O-transfer channel of the gas-phase RhCl3 + N2O reaction leading to RhOCl3 + N2
functional: CCSD(T)//ωB97X-D3(BJ)
remark: the same calculation in ωB97M-V missed its lab check on transition metals' reaction enthalpies; a ground state's spin is unsure
enthalpy change from reactants to products at 298 K: -155.5 kJ/mol